Crystal  System  Method  Remark  Mean NN distance d_NN of Si [angstrom]  Length of the shortest bond to silicon [angstrom]  Maximum Si–ligand bond length [angstrom]  off-centre displacement of silicon [angstrom]  Average first-shell distance around the replaced atom in the undoped lattice [angstrom]
γ-InSe (R3m) with Si on 3.12% of the In sites (5.3×10²⁰ cm⁻³)  bulk layered crystal, periodic array of neutral dopants, site beside 3 Se and 1 In (in its layer's upper half, along z), at the undoped r2SCAN+rVV10 lattice, site symmetry 3m  r2SCAN+rVV10  not checked against measurements; another form is close in energy, and other methods may prefer it  2.422  2.343  2.660  0.04  2.680